DFT results

With r²SCAN, we obtain for the (110) surface plane of Ir8Cu (I4/mmm, no. 139) (film thickness 5.7 Å) a surface energy γ of 2.99 J/m2.
Calculations on the (110) surface plane of RhGaO4 (I4_1md, no. 109) (film thickness 11.2 Å) with r²SCAN yield a surface energy γ of 1.49 J/m2.
Calculations on the (110) surface plane of YZrZn2 (Fm-3m, no. 225) (film thickness 7.2 Å) with BEEF-vdW (remark: doubtful: it includes the strain energy of another functional's geometry) yield a surface energy γ of 1.29 J/m2.
Calculations on the (010) surface of K2HOBr (P21/m) (8.4 Å film) with LDA (remark: doubtful: it includes the strain energy of another functional's geometry) yield a surface energy γ of 0.33 J/m2.
With PBEsol, we obtain for the (10-10) surface plane of Na3Ba3AsSb2 (P-62m, no. 189) (film thickness 14.4 Å) a surface energy γ of 0.61 J/m2.
Calculations on the (010) surface plane of LaCoC (P2_1/c, no. 14) (film thickness 6.2 Å) with PET-OMat-S (machine-learned potential) yield a surface energy γ of 1.17 J/m2.
Calculations on the (110) surface plane of Pb3SSeTe (P2_1/m, no. 11) (film thickness 7.7 Å) with HSE06 yield a surface energy γ of 0.21 J/m2.
With r²SCAN, we obtain for the (11-20) surface of NiSnBi (R-3m) (4.2 Å film) a surface energy γ of 0.61 J/m2.